| Crystal | Case | Theory | Remark | Result |
|---|---|---|---|---|
| wurtzite AlN with Mg on 16.7% of the cation sites and Sn on 16.7% of the cation sites | stress-free, one quasi-random Al32Mg8Sn8N48 cell, uniform polarization reversal through the layered hexagonal structure | r2SCAN+rVV10 | - | average relative displacement of anions and cations on polarization reversal 1.212 Å; path-averaged effective charge of an anion -2.98 e |
| defect complex of an oxygen vacancy and an added sulfur atom near the a-La$_2$O$_3$/a-SiO$_2$ heterointerface | 1.8 Å into the a-La$_2$O$_3$ from interface 1 | HISS | one site in one model; the defect moves or rebonds away from this site; a lower structure may be missing; includes a wider rearrangement of the stack; an unsure charge correction; its depth differs with its charge; not checked against measurements | binding energy of S relative to a free S atom (positive if bound), charge state +2 before and after binding 4.10 eV |
| Si vacancy with added H near the interface of SiO2 on Si0.75Ge0.25(001) strained to Si | distance from interface 1 into the Si$_{0.75}$Ge$_{0.25}$: 3.5 Å | HISS | one site in one model; a nearby site is lower; a lower state of another sort isn't counted; includes a wider rearrangement of the stack; the defect moves or rebonds away from this site; not checked against measurements | energy of reaction for passivation, with the atomic chemical potential fixed by H$_2$ molecules and E$_F$ at the centre of the Si$_{0.75}$Ge$_{0.25}$ band gap (negative if energy is released) -1.58 eV |
| β-Si$_3$N$_4$(0001) with NH$_2$ and NH coverages of 6.0 and 6.0 nm⁻² | band of the symmetric N-H stretch of weakly hydrogen-bonded NH2 bonded to Si (3 modes per cell) at the reacting site before the step N-H* + SiPh(OMe)3 → N-SiPh(OMe)2* + MeOH, cell area 1.5 nm² | rev-vdW-DF2 | - | mean internuclear distance r of the bonds taking part in the stretch 1.021 Å |